Simulation summary

low-density non-crystalline InGaZnO4 (mass density 5.24 g/cm³), O atom (bonded to 2 Ga and 1 Zn; 3.45 Å from the defect) at interstitial H (charge +1; as a hydroxyl; nearest metals Zn at 2.4 Å, Zn at 2.5 Å, In at 2.7 Å, Ga at 3.5 Å and In at 3.6 Å) by r2SCAN (remark: not checked against measurements; a learned potential made the glass; without the cell's charged background, about 0.2 eV higher per unit of positive charge; with the core hole its sign may differ) -> initial-state ΔBE(O 1s) vs. the O mean in the defect-free film 0.05 eV, ΔE_B(O 1s, initial state) with respect to the same site in the defect-free cell 0.06 eV